Simulation summary

- trigonal Cr$_2$S$_3$: r2SCAN average phonon frequency of the Cr atoms 227 cm⁻¹, average phonon frequency of the S atoms 275 cm⁻¹
- MgSnTeO6 (space group P-31c): r2SCAN average phonon frequency of the Mg atoms 361 cm⁻¹, average phonon frequency of the Sn atoms 200 cm⁻¹, average phonon frequency of the Te atoms 267 cm⁻¹, average phonon frequency of the O atoms 482 cm⁻¹
- GeSi (space group P$\bar{3}$m1, No. 164): r2SCAN average phonon frequency of the Ge atoms 197 cm⁻¹, average phonon frequency of the Si atoms 326 cm⁻¹
- NiBa$_2$N$_2$ (space group I4/mmm, No. 139): r2SCAN average phonon frequency of the Ba atoms 92 cm⁻¹, average phonon frequency of the Ni atoms 206 cm⁻¹, average phonon frequency of the N atoms 368 cm⁻¹
- Ga$_2$AuAgO$_4$ (space group P$\bar{6}$m2, No. 187): r2SCAN average phonon frequency of the Ag atoms 125 cm⁻¹, average phonon frequency of the Au atoms 106 cm⁻¹, average phonon frequency of the Ga atoms 233 cm⁻¹, average phonon frequency of the O atoms 471 cm⁻¹
- KCa$_{12}$Si$_4$O$_{26}$S$_2$F (space group R$\bar{3}$m, No. 166): r2SCAN average phonon frequency of the K atoms 94 cm⁻¹, average phonon frequency of the Ca atoms 229 cm⁻¹, average phonon frequency of the Si atoms 586 cm⁻¹, average phonon frequency of the S atoms 682 cm⁻¹, average phonon frequency of the O atoms 464 cm⁻¹, average phonon frequency of the F atoms 330 cm⁻¹
- B$_2$AsP (space group I$\bar{4}$2d, No. 122): r2SCAN average phonon frequency of the B atoms 661 cm⁻¹, average phonon frequency of the As atoms 244 cm⁻¹, average phonon frequency of the P atoms 413 cm⁻¹
- Zn$_3$HgO$_4$ (space group Pmn2$_1$, No. 31): r2SCAN phonon band center 286 cm⁻¹, Debye temperature Θ$_D$ based on the mean phonon frequency ⟨ω⟩ 548 K, largest gap in the vibrational density of states (VDOS) 72 cm⁻¹, phonon zero-point energy E$_{ZP}$ 53.2 meV/atom, constant-volume specific heat capacity at 298 K 0.358 J/g·K
- BaKB$_5$O$_9$ (space group P2$_1$/c, No. 14): r2SCAN average phonon frequency of the K atoms 133 cm⁻¹, average phonon frequency of the Ba atoms 103 cm⁻¹, average phonon frequency of the B atoms 892 cm⁻¹, average phonon frequency of the O atoms 556 cm⁻¹
- MnPd2O6 (space group P-31m): r²SCAN+rVV10 average phonon frequency of the Mn atoms 317 cm⁻¹, average phonon frequency of the Pd atoms 267 cm⁻¹, average phonon frequency of the O atoms 497 cm⁻¹
- GaFe$_6$Si (space group P4/mmm, No. 123): r2SCAN average phonon frequency of the Fe atoms 217 cm⁻¹, average phonon frequency of the Ga atoms 192 cm⁻¹, average phonon frequency of the Si atoms 290 cm⁻¹
- Sm$_2$OSeF$_2$ (space group P6$_3$/m, No. 176): r2SCAN average phonon frequency of the Sm atoms 136 cm⁻¹, average phonon frequency of the O atoms 416 cm⁻¹, average phonon frequency of the Se atoms 142 cm⁻¹, average phonon frequency of the F atoms 284 cm⁻¹
- InTeBr (space group P21/c): r²SCAN+rVV10 average phonon frequency of the In atoms 118 cm⁻¹, average phonon frequency of the Te atoms 108 cm⁻¹, average phonon frequency of the Br atoms 87 cm⁻¹
- YLa$_2$SbO$_7$ (space group Imma, No. 74): r2SCAN average phonon frequency of the La atoms 130 cm⁻¹, average phonon frequency of the Y atoms 196 cm⁻¹, average phonon frequency of the Sb atoms 238 cm⁻¹, average phonon frequency of the O atoms 399 cm⁻¹
- Sr3Al2TiO9 (space group P-3m1): r2SCAN average phonon frequency of the Sr atoms 133 cm⁻¹, average phonon frequency of the Al atoms 366 cm⁻¹, average phonon frequency of the Ti atoms 232 cm⁻¹, average phonon frequency of the O atoms 392 cm⁻¹
- Cu2NiSiO5 (space group C2/m): r²SCAN+U average phonon frequency of the Cu atoms 205 cm⁻¹, average phonon frequency of the Ni atoms 211 cm⁻¹, average phonon frequency of the Si atoms 573 cm⁻¹, average phonon frequency of the O atoms 490 cm⁻¹